First-principles data

LiTiRhPb (space group F4̄3m, #216) by GLLB-SC -> calculated direct band gap 1.880 eV
Cd4HgSe5 (space group R3m), at 4 GPa by LDA (remark: doubtful: the gap is so narrow that the bands may be crossed or inverted) -> calculated direct band gap 0.042 eV
Y₂BiSbS₆ (space group Pm, #6) by DD-RSH-CAM+SOC -> calculated direct band gap 1.536 eV
tetragonal BaO₂, -3% equibiaxial strain in (110) by HSEsol -> calculated direct band gap 3.562 eV
ZnGeO₃ (space group Amm2, #38), uniaxially strained by +3% along [010], zero transverse strain by HSEsol -> calculated direct band gap 3.120 eV
ordered MgIn₀.₅Al₁.₅O₄ (space group R3̄m, #166) by AM05 -> calculated direct band gap 3.754 eV
BaHBrCl (space group Pm, #6), under an applied pressure of 2 GPa by HISS+SOC -> calculated direct band gap 6.905 eV
Sn₃Pb₅O₁₂ (space group P1, #1), +1% (001) biaxial strain, out-of-plane dimension fixed by LDA -> calculated direct band gap 0.903 eV